DFT results

When the etch step (*Si)SiF3 + Br(g) → *Si• + SiBrF3(g) (Br• breaking the last Si-Si back bond; once the site has reacted with 2 F2) on Si(100)-(2×1) slab fully F-capped at the dimers, one F per dimer atom (cell area 1.18 nm²) is calculated with HSE06-D3(BJ)//r2SCAN+rVV10 (remark: this method missed its lab check on barriers; a barrierless path may exist; its electronic state is in doubt; semilocal DFT tends to lower or remove radicals' barriers), the E_a from the adsorbed state is 0.57 eV, the reverse activation energy from the adsorbed products is 2.59 eV and the overall barrier including desorption (largest rise from any state to a later one) is 0.57 eV.
When the reaction Ni(dmap)2* → Ni(dmap)* + dmap* on Al-terminated Ni2Al3(10-11) (dmap: 1-dimethylamino-2-propoxide) is calculated with rev-vdW-DF2 (remark: this method missed its lab check), the forward barrier E_a,fwd, referenced to the adsorbed reactant is 0.33 eV and the transition-state level on the energy profile, with the gas-phase reactant as zero is -5.06 eV.
We ran r²SCAN on H in an interstitial position paired with a substitutional Nb impurity at the Hf site in monoclinic hafnium dioxide (P2_1/c, no. 14) (charge -1, C1 symmetry, local vibrational mode: the highest of 3, mainly a stretch of Nb-H) and found that its proportion of the vibrational mode's kinetic energy localised on the hydrogen of the defect is 0.98.
When the entrance-channel complex of the gas-phase WO(CH3O)3Cl + CH3OH → WO(CH3O)4 + HCl protolysis (in the singlet electronic state) is calculated with ωB97X-D3(BJ), the r_W–Cl (bond cleaved in the reaction) is 2.42 Å, the W-Cl MBO (bond broken on reaction) is 0.86, the r_H–O (bond cleaved in the reaction) is 0.97 Å, the H-O MBO (bond broken on reaction) is 0.93, the W-O bond distance (bond that forms during the reaction) is 2.41 Å and the W-O Mayer bond order (bond formed by the reaction) is 0.24.
When Re on Hf's site at the I2 stacking fault on (0001) in Hf (P63/mmc) is calculated with r²SCAN (remark: this method missed its lab check; a lower structure may be missing), the change in fault energy per 1% of sites, estimated for a dilute random solid solution is -7.6 mJ/m².
When vanadium interstitial migration in diniobium nitride (P-31m, no. 162) is calculated with RPBE on r2SCAN geometries (remark: not checked against measurements), the barrier to migration parallel to the (001) plane is 0.40 eV, the upper-bound activation energy for migration in three dimensions is 0.56 eV, the transition-state solution energy of V, highest saddle, vs. elemental bulk V is 6.04 eV, the energy of the true interstitial relative to the lowest-energy configuration, in which it occupies a host site is 0.00 eV and the diffusion barrier between interstitial sites, excluding paths that rest on a host atom's site is 0.40 eV.
When the reaction dmap* → CH3N(CH2)CH2CH(CH3)O* + H* on Al/Cu-terminated θ-CuAl2(101) (dmap: 1-dimethylamino-2-propoxide) is calculated with harmonic transition-state theory on optB88-vdW//rev-vdW-DF2 (remark: the same calculation in rev-vdW-DF2 missed its lab check on barriers; the surface itself rearranges), the 300 °C reverse rate constant per site at unit coverages, log10(k/s⁻¹) is 2.2.
When an ordered monolayer of the phosphonic acid C6H7O3P (R-PO(OH)2 → RPO3* + H2, R = phenyl) on clean aluminum (111) surface (4.15 molecules/nm², 2 per cell) is calculated with BEEF-vdW on rev-vdW-DF2 geometries (remark: this kind of calculation missed its lab check; such changes were mostly too negative; a thicker slab binds a little more weakly), the work-function modification Δϕ due to the coating is -1.15 eV.